Q: What does r²SCAN give for a neutral O-site vacancy in triclinic CaPtSiO5 (P-1)?
A: The change of the net moment by a vacancy is 0.00 μB.

Task: estimate the r²SCAN result for Sr2CaSbBO3 (P63/m).
Answer: formation energy -2.57 eV/atom

Q: What does r2SCAN, from the Fermi surface give for orthorhombic AcAl2 (Imma)?
A: The mean plasma frequency is 2.88 eV.

Task: estimate the r²SCAN result for tetragonal ZrGa4 (P4/mmm).
Answer: volume 17.6 Å³/atom

Task: estimate the r²SCAN result for cubic Li3TaPd3S4 (P-43m).
Answer: net magnetic moment 0.00 μB/atom

Task: estimate the r²SCAN result for Ni4IrN (Cmmm).
Answer: formation energy 0.12 eV/atom

Q: What does r2SCAN+D4 give for the (0001) surface of trigonal PtTe5 (P-3m1)?
A: The surface energy is 0.18 J/m2.

Q: What does r²SCAN give for perovskite GdGaO3?
A: The volume is 11.3 Å³/atom.

Q: What does r2SCAN+rVV10 give for orthorhombic LiSn2O3(OH)3 (Pnma)?
A: The formation energy is -1.67 eV/atom.

Q: What does r²SCAN give for tetragonal Zr2Si2AsS (P4/nmm)?
A: The bulk modulus is 132 GPa.

Task: estimate the r²SCAN result for the (01-15) surface of Ca2MgMoO6 (R3).
Answer: surface energy 1.27 J/m2

Q: What does HSE give for monoclinic KNa2BiO4 (C2/m)?
A: The calculated band gap is 2.48 eV.